Calculated properties

We ran GGA-PBEsol on the B2 ErZn(110) surface (slab thickness = 9.9 Å) and found that its total magnetic moment per atom is 1.24 μB per atom.

We ran rVV10 on the (110) surface of ZrCo2Al (space group Fm-3m) (10.6 Å film) and found that its total magnetic moment per atom is 0.00 μB per atom.

When tetragonal PrFeSi (space group P4/nmm, No. 129) is calculated with GGA-PBEsol, the total magnetic moment per atom is 0.62 μB per atom.

We ran r²SCAN on a (110) film of MgCo3Al2 (about 8 Å thick, with In for the outermost Al) and found that its total magnetic moment per atom is 0.68 μB per atom.